1. SiC in F-43m, coherent twin boundary on (111), a rotation twin, under 2% tensile biaxial strain in the plane: LDA on r2SCAN geometries (remark: not checked against measurements) fault energy per unit area -1.1 mJ/m²
2. hexagonal CdS in P63mc, inversion domain boundary of the type IDB* on (11-20): HSE06 on r2SCAN geometries (remark: not checked against measurements) fault energy per unit area 110 mJ/m²
3. hexagonal Zn in P63/mmc, inclusion of four cubically stacked layers on (0001), both faces together: LDA on r2SCAN geometries (remark: not checked against measurements) fault energy per unit area 265 mJ/m²
4. cubic AlAs in F-43m, extrinsic stacking fault on (111): PBEsol on r2SCAN geometries (remark: not checked against measurements) fault energy per unit area 15.2 mJ/m²
5. intrinsic stacking fault (ISF) on the (111) plane of random zincblende Cd0.25Zn0.75Te, without segregation: r2SCAN (remark: this method missed its lab check) stacking fault energy (SFE) 17.7 mJ/m²
6. cubic ZnS in F-43m, antiphase boundary on (110), after sliding sideways from the ideal structure, under 3% compressive strain along the plane's normal, counting the work against that constant stress: HSE06 on r2SCAN geometries (remark: not checked against measurements) fault energy per unit area 2619 mJ/m²
7. random fcc Au0.5Pd0.5 alloy with an intrinsic stacking fault on (111), without segregation: r2SCAN (remark: this method missed its lab check) stacking fault energy (SFE) 107 mJ/m²
8. cubic Si in Fd-3m, coherent twin boundary on (111): LDA on r2SCAN geometries (remark: not checked against measurements) fault energy per unit area 7.0 mJ/m²
9. random fcc Cu0.917Ag0.083 alloy with an intrinsic stacking fault on (111), without segregation: PBEsol on r2SCAN geometries (remark: the same calculation in r2SCAN missed its lab check) stacking fault energy (SFE) 44.9 mJ/m²
10. cubic CdTe in F-43m, antiphase boundary on (110), after sliding sideways from the ideal structure: LDA on r2SCAN geometries (remark: not checked against measurements) fault energy per unit area 923 mJ/m²
11. cubic InAs in F-43m, extrinsic stacking fault on (111): HSE06 on r2SCAN geometries (remark: not checked against measurements; the cell has little or no gap) fault energy per unit area 26.1 mJ/m²
12. hexagonal ZnO in P63mc, inversion domain boundary of the type IDB* on (10-10), with 2×10²⁰ free electrons per cm³: r2SCAN (remark: not checked against measurements) fault energy per unit area 169 mJ/m²
13. hexagonal GaN in P63mc, I2 stacking fault on (0001), under 2% compressive biaxial strain in the plane: PBEsol on r2SCAN geometries (remark: not checked against measurements) fault energy per unit area 39.7 mJ/m²
14. hexagonal Ti in P63/mmc, I1 stacking fault on (0001), under 3% tensile strain along the plane's normal, counting the work against that constant stress: r2SCAN (remark: not checked against measurements) fault energy per unit area 158 mJ/m²
15. AlN in P63mc, I2 stacking fault on (0001): HSE06 on r2SCAN geometries fault energy per unit area 233 mJ/m²
16. hexagonal Re in P63/mmc, inclusion of four cubically stacked layers on (0001), both faces together: RPBE on r2SCAN geometries (remark: not checked against measurements) fault energy per unit area 468 mJ/m²